Simulation summary

We ran PBEsol on HfPd$_{6}$Zn$_{5}$(010) (space group No. 65) (film thickness 12.0 Å) and found that its E$_{vac}$ − E$_{F}$ is 4.55 eV.